Computed values

CrZrO4 in P2/c; r2SCAN+U; field gradient Vzz (Cr): -8.49 ×10²¹ V/m²; field gradient's asymmetry (Cr): 0.22; quadrupole coupling size (Cr): 30.8 MHz; highest NQR line (Cr): 15.5 MHz; field gradient Vzz (Zr): -6.94 ×10²¹ V/m²; field gradient's asymmetry (Zr): 0.94
C28H22Cl4N2Pt in P-1; r2SCAN+rVV10; electrons per atom (filled shells, N 2p): 3.6; band centre from the valence band top (filled shells, N 2p): -5.68 eV; electrons per atom (filled shells, H 1s): 0.7; band centre from the valence band top (filled shells, H 1s): -5.11 eV; electrons per atom (filled shells, Pt 5d): 7.9; band centre from the valence band top (filled shells, Pt 5d): -4.50 eV